Computed values

Crystal; Case; Theory; Remark; Result
gaseous MnCp(CO)(OH2); name: aqua(carbonyl)(cyclopentadienyl)manganese; ωB97M-V//ωB97X-D3(BJ); "not checked against measurements; a ground state's spin is unsure; spin-contaminated"; "electron affinity (vertical) 0.04 eV; adiabatic EA with the anion optimized to a complex of weakly interacting fragments 0.68 eV"
gaseous Co(C2Me2)(CO)2(NO); name: (2-butyne)dicarbonyl(nitrosyl)cobalt; r2SCAN-D4//ωB97X-D3(BJ); "not checked against measurements; the double hybrid and the other functionals disagree"; "electron affinity (vertical) 0.39 eV; vertical detachment energy of the anion 1.58 eV"
gaseous V(SMe)4; name: tetrakis(methanethiolato)vanadium; r2SCAN-D4//ωB97X-D3(BJ); not checked against measurements; "electron affinity (vertical) 1.35 eV; adiabatic electron affinity EA_ad 1.89 eV; vertical detachment energy of the anion 2.12 eV"
gaseous Co(acac)(CO); name: (acetylacetonato)(carbonyl)cobalt; ωB97M-V//ωB97X-D3(BJ); "not checked against measurements; the double hybrid and the other functionals disagree; spin-contaminated"; "electron affinity (vertical) 0.27 eV; adiabatic electron affinity EA_ad 0.58 eV"
gaseous MnCp(CO)(CNMe); name: carbonyl(cyclopentadienyl)(methyl isocyanide)manganese; r2SCAN-D4//ωB97X-D3(BJ); "not checked against measurements; a ground state's spin is unsure"; "electron affinity (vertical) 0.42 eV; adiabatic electron affinity EA_ad 1.32 eV"
gaseous Cr(CO)4(SMe2); name: tetracarbonyl(dimethyl sulfide)chromium; ωB97M-V//ωB97X-D3(BJ); not checked against measurements; "electron affinity (vertical) 0.95 eV; adiabatic electron affinity EA_ad 1.16 eV; vertical detachment energy of the anion 1.53 eV"